First-principles data

Crystal, Space group, Case, Method, Remark, Result
gas-phase abstraction Pt(CH3)2(cod) + CH3 → Pt(cyclo[CH2CH2CHCHCH2CHCHCH])(CH3)2 + CH4, -, "cod: 1,5-cyclooctadiene", PW6B95-D3(BJ)//ωB97X-D3(BJ), the same calculation in ωB97M-V missed its lab check on activation energies, H(TS) − H(separated reactants) at 298 K on the doublet (S = 1/2) surface 22.2 kJ/mol
polar orthorhombic (space group No. 29) ZrO2 with Sn on 6.25% of cation sites and uncompensated V_O on 1.56% of the O sublattice, -, "stress-free, one Zr30Sn2O63 SQS, monodomain, 1 = long axis, 3 = polarization direction with fluorite as the nonpolar reference", r2SCAN+rVV10, not checked against measurements, "d33 -2.4 pm/V; d31 -4.2 pm/V; d32 -3.7 pm/V; d15 -4.4 pm/V; d24 8.0 pm/V; effective piezoelectric coefficient d33,f of a clamped film along c -4.70 pm/V"
"TaN(100) (cubic, clean, distorted)", -, "surface Ta atom (bonded to 5 N, and to O and C of the adsorbate; 0.6 Å below the adsorbate-free surface's top heavy atom; one of 2 alike) beside intact adsorbed Mo(CO)6, 0.65 nm⁻² coverage", r2SCAN on r2SCAN+rVV10 geometries, "the thin slab distorts; the surface is metastable, as it has a lower form", Ta Bader charge (ground state) 2.03 e; Bader charge of Ta with the core hole (hole charge included) 1.53 e
gas-phase Ru(C2H4)(CO) fragmentation yielding Ru(CO) and C2H4, -, -, B2GP-PLYP-D3(BJ)//ωB97X-D3(BJ), not checked against measurements; a ground state's spin is unsure, ΔE_diss(0 K) 1.72 eV
low-density a-InGaZnO4 model with ρ = 5.24 g·cm⁻³, -, "Ga atom (neighbours O at 1.87, 1.90, 1.90, 1.94 and 1.98 Å; nearest metal Ga at 2.69 Å; 4.98 Å from the defect) at an O vacancy holding one H (charge 0; as H on metal; the missing O was bonded to 1 In, 1 Ga and 1 Zn; nearest metals Ga at 1.9 Å, Zn at 2.3 Å, In at 2.3 Å, Zn at 2.7 Å and In at 3.2 Å)", LAK on r2SCAN geometries, not checked against measurements; a learned potential made the glass; it may ionize in a larger cell; the isotropic part lacks core polarization; this form is never the stable one in HSE06, isotropic ⁶⁹Ga hyperfine interaction A_iso 70.3 MHz; principal value of A(⁶⁹Ga) with the smallest magnitude 67.2 MHz; principal value of A(⁶⁹Ga) with the second-largest magnitude 67.5 MHz; ⁶⁹Ga HFC tensor principal value of greatest magnitude 76.2 MHz
a-GaZnO (Ga:Zn = 1:2), -, "O atom (bonded to 1 Ga and 2 Zn; 3.70 Å from the defect) at an O vacancy (charge +2; the missing O was bonded to 4 Zn; nearest metals Zn at 2.1 Å, Zn at 2.4 Å, Zn at 2.5 Å, Zn at 2.9 Å and Ga at 3.0 Å)", r2SCAN, "not checked against measurements; a learned potential made the glass; includes a lasting rearrangement of the glass; without the cell's charged background, about 0.2 eV higher per unit of positive charge; with the core hole its sign may differ", "O 1s XPS binding energy shift (initial-state approximation) referenced to the mean of all O sites in the defect-free film 0.28 eV; O 1s binding energy shift without final-state effects, relative to the same atom in the absence of the defect 0.18 eV"
gas-phase dissociation GeCl2(OiPr)⁺ → GeCl2 + OiPr⁺ (rearranged), -, -, ωB97M-V//ωB97X-D3(BJ), not checked against measurements; the ion is at best metastable, dissociation energy at 0 K -0.57 eV
Ir2 adsorbed on the α-cristobalite SiO2(101) surface with 4.9 Si-H groups per nm², -, "minimum-energy geometry found, adsorbate–surface reaction allowed", HSE06+D3(BJ)//r2SCAN+rVV10, "the same calculation in r2SCAN+rVV10 missed its lab check; it reacts with the surface, and a lower structure may well be missing", average energy per atom needed to remove all atoms of the cluster from the surface to vacuum as free atoms 4.33 eV
Si2ON2, Cmc21, As on O's site, r2SCAN, this charge state isn't settled, "r_min(As–Si), charge state q = +1 2.21 Å; As off-site displacement, q = +1 1.08 Å"
monoclinic HfO2, -, "substitutional Nb impurity at the Hf site, total spin moment of 0 μB in the +1 charge state and 1 μB in the 0 charge state", DD-r2SCAN, -, "generalized coordinate change ΔQ, charge states +1/0 1.37 amu^½ Å; largest single-atom relaxation between charge states +1 and 0 0.10 Å"
gas-phase reaction SiH(NMe2)3 → Si(NMe2)2 + HNMe2, -, -, r2SCAN-D4//PBE0-D3(BJ), not checked against measurements, "ΔH^‡(298 K), single step 276.1 kJ/mol"
"partially Cl-substituted Si(110):H (one H per top Si atom, 9.6 H nm⁻² exchanged for Cl)", -, A = 1.25 nm² per surface cell, r2SCAN+rVV10, -, "q_Si from Bader analysis before modification, averaged over surface Si that will bond to 1 added Cl 0.67 e; mean atoms-in-molecules (AIM) Bader charge after the modification for surface Si having 1 added Cl in its coordination shell 0.74 e; average initial length of the Si–Si back bonds left unbroken by the modification, for surface Si atoms that bond to 1 added Cl 2.346 Å; mean interatomic distance along intact Si–Si back bonds in the modified surface, for surface Si binding 1 added Cl 2.322 Å"